When the Cu_Pt[0] defect in Cu5 Pt2 Rh1 [I4/mmm] (vs. pure elements, 32 atoms/cell) is calculated with DFT-r2SCAN, the formation enthalpy is 0.33 eV. We ran DFT-r2SCAN on ordered Hg₀.₅Zn₀.₅Se (110) [I4̄2d] (4.2 Å thick) and found that its ionization potential (IP) is 5.86 eV.